Mg5Cd3S8 [P222], uniaxial [100] strain of -1% / PBEsol / strain energy per atom 0.214 meV atom⁻¹ / σ_uniaxial (tensile > 0) -0.258 GPa
Sr2NCl [R-3m], (0001) in-plane biaxial strain of -2% / PBEsol / strain energy per atom 6.853 meV atom⁻¹ / mean in-plane stress (negative in compression) -2.433 GPa
WMoSe4 [Pmmn], -4.5% uniaxial strain along [001] / GFN1-xTB (tight binding) / strain energy per atom 20.18 meV atom⁻¹ / σ_uniaxial (tensile > 0) -7.811 GPa
geikielite (MgTiO3) [R-3], -3% uniaxial strain along [11-20], other dimensions held / PET-OMat-S (machine-learned potential) / strain energy per atom 9.409 meV atom⁻¹ / σ_uniaxial (tensile > 0) -9.630 GPa